Computed values

r2SCAN meta-GGA gives NaCa2BiH2 (Cmcm) a theoretical Kane energy E_P of the lowest direct interband transition of 0.00 eV and a theoretical blueshift of the optical absorption onset from the electronic band gap of 0.18 eV.

r2SCAN+rVV10 predicts that ZnP2S3 (P-1) has a theoretical Kane energy E_P of the lowest direct interband transition of 2.84 eV.

r2SCAN+rVV10 gives ordered LiMg0.5Zn0.5N (R3m) a theoretical Kane energy E_P of the lowest direct interband transition of 5.24 eV.

r2SCAN+rVV10 predicts that ZnTe has a theoretical Kane energy E_P of the lowest direct interband transition of 15.08 eV and a theoretical blueshift of the optical absorption onset from the electronic band gap of 0.05 eV.

r2SCAN+rVV10 predicts that BiSF (P4/nmm) has a theoretical Kane energy E_P of the lowest direct interband transition of 0.00 eV and a theoretical blueshift of the optical absorption onset from the electronic band gap of 0.51 eV.

r2SCAN+rVV10 predicts that Rb3PdC2F (P4/mmm) has a theoretical Kane energy E_P of the lowest direct interband transition of 0.00 eV.

r2SCAN meta-GGA predicts that ordered SnTe0.5Se0.5 (Pmn21) has a theoretical Kane energy E_P of the lowest direct interband transition of 0.38 eV.

r2SCAN+rVV10 predicts that ordered NaMg0.5Cd0.5P (Ibam) has a theoretical Kane energy E_P of the lowest direct interband transition of 2.93 eV and a theoretical blueshift of the optical absorption onset from the electronic band gap of 0.15 eV.